Q: What does DFT-r2SCAN give for YScTe (space group #129)?
A: The V/N is 25.1 A^3/atom.

Task: estimate the DFT-r2SCAN result for the S_Br defect in LiBrF4 (space group #82) (S doping level: 25%).
Answer: net spin magnetisation per cell 1 μB and largest atomic spin magnetic moment 0.340 μB

Task: estimate the PBEsol+SOC result for the (110) surface of MnCo3Ga4 (space group #123) (3.9 Å slab).
Answer: net magnetic moment μ 0.74 μB per atom

Q: What does MS1 give for the In_Si defect (site 2 of 4) in HfTi4Mo3Si8 (space group #25) (site fraction 1/16) (remark: doubtful: it includes the strain energy of another functional's geometry)?
A: The substitutional energy is 1.05 eV.

Task: estimate the optB88-vdW result for the Zr_Pt defect (next to 3 Pt and 3 Te) in mitrofanovite Pt3Te4 (space group #166) (site fraction 1/12).
Answer: DOS near E_F (about ±0.4 eV) 0.389 states/eV per atom

In the lab, bulk SnS2 (CdI2 type, P-3m1) shows a smallest direct gap of 2.88 eV (single crystal, forbidden direct transitions, optical absorption).
Task: estimate the sX-LDA result for the (110) surface of SnS2 (space group #122) (6.1 Å slab).
Answer: computed lowest direct bandgap 1.740 eV

Task: estimate the DFT-r2SCAN result for the (100) surface of Sr4PbS5 (space group #139) (8.4 Å slab).
Answer: surface energy per unit area 0.79 J/m2

Q: What does DFT-PBEsol give for AgInSO (space group P2/m)?
A: The volumetric mass density is 6.509 g/cc, the mean nearest-neighbour (NN) spacing is 2.272 Å, the lattice constant a is 5.943 Å, the lattice constant b is 3.510 Å, the unit-cell edge length c is 6.658 Å and the conventional-cell β is 95.82 °.

Q: What does vdW-DF2 give for the Rb_Ba defect (11-fold site) in Ba2SiSe4 (space group #11) (Rb doping level: 6.25%)?
A: The computed max. energy gap near E_F is 2.139 eV and the computed HOMO-LUMO energy gap ΔE_HL is 0.000 eV.

Task: estimate the DFT-r2SCAN result for Pt substituting for Au (14-fold site) in CaNi4Au8 (space group C2/m) (1 in 16).
Answer: substitutional energy 0.03 eV

Q: What does DFT (LDA) give for Ba2N (space group #166)?
A: The DOS near E_F (about ±0.2 eV) is 0.683 states/eV per atom and the Fermi-surface average of v_F is 2.755 10⁵ m/s.

Task: estimate the DFT-HSE06 result for the (11-20) surface of V4N2PAs (space group P-6m2) (4.5 Å film).
Answer: workfunction 4.48 eV

Task: estimate the DFT (LDA) result for Cd2MgZnO4 (space group P1).
Answer: directionally averaged hole effective mass (harmonic mean) 0.385 m_0

Task: estimate the DFT-HSE06 result for AgZnInTe3 (space group Cm).
Answer: enthalpy of formation -0.47 eV per atom

Task: estimate the rMS-RPBEl result for the (11-20) surface of BaPdInGa (space group #160) (4.5 Å slab) (remark: doubtful: it includes the strain energy of another functional's geometry).
Answer: surface energy per unit area 0.61 J/m2

Q: What does PET-OMat-S (machine-learned potential) give for the (001) surface of EuVO4 (space group I41/a) (5.7 Å film)?
A: The surface energy per unit area is 0.45 J/m2.

Task: estimate the DFT-r2SCAN result for Rb2PdH2 (space group #139).
Answer: V/N 23.7 A^3/atom

Task: estimate the BEEF-vdW result for the (110) surface of Rh8Cu (space group #139) (5.6 Å slab) (remark: doubtful: it includes the strain energy of another functional's geometry).
Answer: surface energy per unit area 2.16 J/m2

Q: What does DSH give for WMoSSe3 (space group Pm)?
A: The computed energy band gap is 1.50 eV.

Task: estimate the DFT-r2SCAN result for the B_O defect in SrLa2AlO (space group #10) (site fraction 1/6).
Answer: substitutional energy 7.24 eV

Task: estimate the DFT-r2SCAN result for the Y_Zn^{×} defect in YRuZn2 (space group #139) (32 atoms per supercell).
Answer: average outward breathing displacement of the defect's nearest neighbours 0.080 Å and largest displacement magnitude among host-lattice atoms 0.132 Å

Task: estimate the DFT-HSE06 result for the (110) surface of TiRu2Ni3Al4 (space group P4mm) (4.2 Å film).
Answer: DOS near E_F (about ±0.2 eV) 0.345 states/eV per atom

Task: estimate the DFT-r2SCAN result for Ca5Ag (space group #123).
Answer: DOS near E_F (about ±0.2 eV) 1.027 states/eV per atom

Task: estimate the DFT (LDA) result for a sheet of Mg2VI6 (space group P-31m) (2 layers).
Answer: net magnetic moment μ 0.33 μB per atom